Calculated properties

When a Cl atom (bonded to 2 Zr of the surface) of reacted SiMe3Cl (split into C3H9Si (on O) and Cl (on Zr)) on bare monoclinic-phase ZrO2 (-111) substrate (θ = 0.75 nm⁻²) is calculated with PBEsol ΔSCF on r²SCAN+rVV10 geometries (remark: its lab check passed, but had no case like this; other products may be lower), the core-level Cl 2p3/2 binding energy (from the vacuum level of the adsorbate-free surface, calibrated to one measured line) is 203.22 eV. When Si–O bond cleavage in Si(OH)3-OSi(OH)3 (SiO2 cluster model) by HF with acetic acid in aqueous solution (3 further explicit waters, etchant at 1 mol/L, its parts already together, a second alternative to the lowest path found, associative path) is calculated with r²SCAN-D4/SMD//B3LYP-D4 (remark: this method missed its lab check), the Gibbs energy barrier at 25 °C (largest rise from the reactants or any minimum reached first) is 44.6 kJ/mol. We ran HISS on O-vacancy defect near the interface between SiO2 and Si(001) (0.0 Å into the Si from interface 1, total charge 0, reaction: Si-Si + HF → Si-F + H-Si) (remark: one path at one site in one model; an end point may not be fully relaxed; more than one step, with one saddle converged; the reactants have a lower arrangement; not checked against measurements) and found that its forward barrier is 1.61 eV. We ran transition-state theory on r²SCAN+rVV10 on the reaction Si-N + H2O → Si-OH + H-N of one molecule with one Si-N bond in hydrogenated amorphous silicon carbonitride (a-SiCN:H, 39 at.% H, Si36N22C28H54 cell) (attack on Si bonded to 1 H and 3 N, at one 1.75 Å bond chosen for a low-energy TS, the leaving N linking 3 Si with angles of 113° and 122° to that bond) (remark: not checked against measurements; the glass is a bond-switching model; the highest of 2 saddles; no tunnelling or back reaction) and found that its log10 of the prefactor in s⁻¹ (including the zero-point term, 900 °C) is 11.1. We ran r²SCAN + Boltzmann transport with a constant relaxation time on Ni2ZrSn (space group Fm-3m) (after r2SCAN structural relaxation) (remark: this method missed its lab check on Hall coefficients for a constant mean free path) and found that its ordinary weak-field Hall coefficient at 295 K (negative if electron-like) is 1.83 ×10⁻¹⁰ m³/C. We ran r²SCAN with HSE06 band edges on the point defect Ta_i in boron nitride (space group F-43m) (remark: a lower state may be missing; spin-orbit coupling matters here, and is left out; less sure for a partly filled d or f shell; an unsure finite-size correction; a charge may not be stable; the host's gap may be too narrow; the guest may have taken a host atom's site) and found that its transition level above valence band (+5/+4) is 0.86 eV, its transition level below conduction band (+5/+4) is 4.93 eV, its transition level above valence band (+4/+3) is 0.98 eV and its transition level below conduction band (+4/+3) is 4.81 eV. We ran transition-state theory on r²SCAN+rVV10 on the reaction [C4H12NSi]H* + Hf(NMe2)4 → [C4H12NSi]Hf(NMe2)3* + HNMe2 (Hf(NMe2)4 = tetrakis(dimethylamido)hafnium) at a full inhibitor layer of bis(dimethylamino)dimethylsilane (bound by SiMe2(NMe2)2 + 2 H* → SiC4H13N* + C2H7N; 2.0 per nm²), less one molecule per cell, on a-WO3 surface (4.1 OH nm⁻²) representing the native oxide of tungsten (10 Pa gas pressure, 1.46 nm² cell) (remark: not checked against measurements; one patch of a glass that a learned potential made; with estimated vibrations) and found that its log10 of the net rate per site in s⁻¹, ignoring competing reactions (150 °C) is -3.3, its log10 of the net rate per site in s⁻¹, ignoring competing reactions (250 °C) is -3.4 and its log10 of the net rate per site in s⁻¹, ignoring competing reactions (350 °C) is -3.5. When Au on Ga's site in zinc-blende GaP (space group F-43m) (net spin 2 μB at charge 0 and 1 μB at charge -1) is calculated with r2SCAN (remark: the spin is unsure; such energies were too low in their lab check), the vertical emission energy if radiative (electron capture at charge 0) is 1.29 eV, the vertical photoionization energy (electron release from charge -1) is 1.52 eV, the vertical emission energy if radiative (hole capture at charge -1) is 0.32 eV and the vertical photoionization energy (hole release from charge 0) is 0.56 eV. We ran ωB97X-D3(BJ) on gaseous SiH2Cl (name: chlorosilyl radical) and found that its Hirshfeld charge on the Si atom is 0.25 e, its Hirshfeld charge on each H atom is -0.06 e, its Hirshfeld charge on the Cl atom is -0.13 e, its Hirshfeld spin population on the Si atom is 0.78, its Hirshfeld spin population on each H atom is 0.06 and its Hirshfeld spin population on the Cl atom is 0.11. When CH3CHCHCCH* → CH3CCHCCH* + H* on Al/Ir-terminated IrAl(110) is calculated with harmonic transition-state theory on r²SCAN+rVV10//rev-vdW-DF2 (remark: the same calculation in rev-vdW-DF2 missed its lab check on barriers), the log10 of the forward rate constant in s⁻¹ (200 °C) is 6.5, the log10 of the forward rate constant in s⁻¹ (300 °C) is 7.8, the log10 of the forward rate constant in s⁻¹ (400 °C) is 8.6, the log10 of the backward rate constant in s⁻¹ (300 °C, per site at unit coverages) is 3.4 and the log10 of the reaction probability per collision from the gas (300 °C) is 0.0. We ran PBEsol ΔSCF on r²SCAN+rVV10 geometries on a surface Ir atom (bonded to 9 Ir, and to C of the adsorbate; 0.2 Å above the adsorbate-free surface's top heavy atom) beside intact adsorbed CoCp(CO)2 on bare Ir(111) (coverage 0.98 per nm²) (remark: its lab check passed, but had no case like this; partly dissociated, with a bond stretched by over 18%; at best metastable, as a reacted form is lower) and found that its core-level Ir 4f7/2 binding energy (from the Fermi level, calibrated to one measured line) is 60.83 eV and its core-level Ir 4f7/2 binding-energy shift (relative to the substrate's own line) is 0.03 eV. We ran r²SCAN+rVV10 on V_Se point defect in a suspended InSe monolayer (remark: not checked against measurements) and found that its formation energy when neutral (from solid Se) is 2.41 eV, its formation energy when neutral (In-rich) is 1.21 eV and its formation energy when neutral (Se-rich) is 2.41 eV. When the point defect Y_Ge in argutite (germanium dioxide) (minimum-energy configuration at every charge state) is calculated with DD-r²SCAN (remark: not checked against measurements), the lowest principal value of the elastic dipole (positive if it expands the crystal) (charge -1, Fermi level at the valence band top) is 17.5 eV, the middle principal value of the elastic dipole (positive if it expands the crystal) (charge -1, Fermi level at the valence band top) is 34.9 eV and the highest principal value of the elastic dipole (positive if it expands the crystal) (charge -1, Fermi level at the valence band top) is 36.9 eV. We ran unimolecular rate theory on ωB97M(2)//PBE0-D3(BJ) on gaseous Al(N(CH3)2)2(MeCp) (10 Pa in a N2 background of 100 Pa) (remark: the same calculation in ωB97M-V missed its lab check on main-group rates) and found that its log10 of an upper bound on the total one-step unimolecular decomposition rate in s⁻¹ (100 °C) is -12.3, its log10 of an upper bound on the total one-step unimolecular decomposition rate in s⁻¹ (200 °C) is -6.2, its log10 of an upper bound on the total one-step unimolecular decomposition rate in s⁻¹ (300 °C) is -1.9, its log10 of an upper bound on the total one-step unimolecular decomposition rate in s⁻¹ (400 °C) is 0.6 and its temperature at which an upper bound on the total one-step unimolecular decomposition rate reaches 0.01 s⁻¹ is 295 °C. When P42/nmc tetragonal HfO2, Cd on 6.25% of cation sites, compensating O vacancies on 3.12% of O sites (0 GPa, Hf30Cd2O62 quasirandom supercell, single configuration) is calculated with HSE06 (remark: not checked against measurements; the tetragonal cell is distorted, and is tetragonal only on average), the shortest edge of the pseudocubic cell is 5.099 Å, the middle edge of the pseudocubic cell is 5.100 Å and the longest edge of the pseudocubic cell is 5.147 Å. When the As_Si-N_C complex in 4H-silicon carbide (space group P63mc) (4H polytype, charge +1, spin 1/2, on the hexagonal site of C and the quasi-cubic site of Si, about Cs symmetry, nucleus: Si with 4 C at 1.86 to 1.89 Å, 3.02 Å from the atom with the most spin, mean of 2 alike) is calculated with PBEsol on HSE06 geometries (remark: the isotropic part lacks core polarization), the isotropic ²⁹Si hyperfine coupling a is -29.8 MHz and the axial ²⁹Si hyperfine coupling b (A∥ = a + 2b) is -1.84 MHz. We ran optB86b-vdW on bilayer MoSe2 (0° twist, sliding from AbA BcB to AbA CaC) (in-plane lattice strained -4% along both axes, site letters run upward, cations lowercase and anions uppercase) (remark: the same calculation in r2SCAN+rVV10 missed its lab check; sensitive to the choice of valence shells) and found that its width of a shear domain wall (Frenkel-Kontorova model) is 4.57 nm. We ran PBEsol + harmonic transition-state theory on rescaled r²SCAN geometries and vibrations on C migration by the interstitial mechanism in Pd (space group Fm-3m) (under 1 bar each of CH4 and H2, as if the solution stayed dilute and no compound formed) (remark: the same calculation in r2SCAN missed its lab check on diffusivities; run without spin, though r2SCAN would give the crystal moments) and found that its log10 of the permeability in atoms/(m s) (100 °C) is -7.6 and its log10 of the permeability in atoms/(m s) (400 °C) is 8.2. When monoclinic (P21/c) HfO2 with Al on 6.25% of the cation sites and Nb on 6.25% of the cation sites (stress-free, one quasi-random Hf28Al2Nb2O64 cell) is calculated with LDA, the mean static permittivity (at fixed strain) is 18.4, the lowest principal static permittivity (at fixed strain) is 15.1, the middle principal static permittivity (at fixed strain) is 19.2 and the highest principal static permittivity (at fixed strain) is 20.9. When a Ga atom (bonded to 4 O; 3.80 Å from the defect) at interstitial H (charge +1; as a hydroxyl; nearest metals Ga at 2.4 Å, In at 2.7 Å, Ga at 2.8 Å, Ga at 3.0 Å and In at 3.2 Å) in amorphous InGaO_x (In/Ga = 2/1) is calculated with r2SCAN (remark: such values missed their lab check; a learned potential made the glass), the quadrupole coupling C_Q of ⁷¹Ga is -23.6 MHz and the field-gradient asymmetry η is 0.81. We ran LDA on anatase TiO2 with 1 Ga for Ti and 1 interstitial H in 16 formula units (lowest arrangement found, stress-free, space group P1, the ideal anatase cell's axes a ≤ b) (remark: not checked against measurements) and found that its lattice constant a is 3.739 Å, its lattice constant b is 3.745 Å, its lattice constant c is 9.493 Å, its volume per formula unit is 33.23 Å³ and its largest deviation of a cell angle from 90° is 0.1 degrees. We ran PBE0-D3(BJ)//ωB97X-D3(BJ) on the gas-phase ion-pair formation e⁻ + TaF4(SMe) → TaF3(SMe)⁺ + F⁻ + e⁻ (remark: not checked against measurements) and found that its thermochemical threshold energy at 0 K is 9.54 eV. When HNMe2 adsorbed on hydroxylated anatase TiO2(001), with 4.7 terminal OH per nm² (coverage 0.78 per nm², intact) is calculated with r²SCAN+rVV10 (remark: the real surface's reconstruction is left out; at best metastable, as a reacted form is lower in r2SCAN+rVV10), the shortest bond from adsorbate N to surface Ti is 2.26 Å and the largest change in C-N bond length on adsorption is 0.023 Å. When the gas-phase dissociative ionization e⁻ + IrOF → IrF⁺ + O + 2 e⁻ is calculated with r²SCAN-D4//ωB97X-D3(BJ) (remark: not checked against measurements; includes a large, rough spin-orbit shift), the thermochemical threshold energy at 0 K is 15.54 eV. We ran r²SCAN-D4//ωB97X-D3(BJ) on the gas-phase dissociative ionization e⁻ + SiPh(OMe)2 → Si(OMe)2 + Ph⁺ + 2 e⁻ (remark: not checked against measurements) and found that its thermochemical threshold energy at 0 K is 10.45 eV. We ran a mean-field microkinetic model on r²SCAN+rVV10//rev-vdW-DF2 (worse than guessing on published processes) on thermal (plasma-free) ALD of Ru on Ru(0001), Ru(Me-amd)2(CO)2 + N2O chemistry (doses: 10 Pa for 2 s then 100 Pa for 10 s, with 5 s purges, Me-amd: N,N'-dimethylacetamidinate) (remark: this model missed its lab check; the model has no sink for the precursor's carbon, so any that stays limits growth) and found that its lowest temperature of the ALD window (scanned from 50 to 400 °C) is 325 °C. We ran HISS on Be on Al's site next to a vacancy of Al in wurtzite AlN (space group P63mc) (net spin 0 μB at charge 0 and 1 μB at charge -1) (remark: the spin is unsure; may be a broken-symmetry spin state; such values missed their lab check) and found that its emission width at 0 K (electron capture at charge 0) is 0.41 eV and its emission width at 0 K (hole capture at charge -1) is 0.59 eV. When gaseous Rh(NH2)2 (name: diamidorhodium) is calculated with B2GP-PLYP-D3(BJ)//ωB97X-D3(BJ), the electronic energy of the quartet relative to the doublet is 0.57 eV. When the reaction Al-O + HBr → Al-Br + H-O of one molecule with one Al-O bond in Al2O3 with an amorphous structure (bond selected as typical, Al–O distance 1.74 Å, first shell of 4 O for the attacked Al and 3 Al for the leaving O, Al–O–Al angles involving the bond 114°, 116°) is calculated with r²SCAN+rVV10 (remark: not checked against measurements; a learned potential made the glass; other bonds change too; the search is unsure in glasses with a metal), the energy of the molecule beside the bond before it reacts (relative to the free gas and the empty glass) is 1.63 eV. We ran PW6B95-D3(BJ)//ωB97X-D3(BJ) on the gas-phase silylation Rh(C2H4)2(acac) + Si2H6 → Rh(C2H4)2(SiH3) + SiH3OC(CH3)(CHC(CH3)(O)) (acac: acetylacetonate) (remark: not checked against measurements; a far lower saddle may exist) and found that its transition-state enthalpy at 298 K (relative to the separated reactants, singlet path, step 1 of 2) is 43.0 kJ/mol. When the SnH + Br channel of gas-phase SnHBr dissociation is calculated with PBE0-D3(BJ)//ωB97X-D3(BJ) (remark: not checked against measurements), the bond dissociation energy at 0 K is 3.34 eV. When a top Ag atom (originally bonded to 4 Cl) carrying 1 SMe2 on AgCl surface with (100) orientation (lateral cell area of 1.81 nm²) is calculated with r²SCAN+rVV10 (remark: the whole slab distorted, so it may not be the real surface), the Bader charge of the Ag atom is 0.53 e, the total Bader charge of the ligands is 0.18 e, the outward displacement of the Ag atom is 0.19 Å, the length of the Ag atom's shortest bond to the surface is 2.54 Å and the number of the Ag atom's remaining bonds to the surface is 1.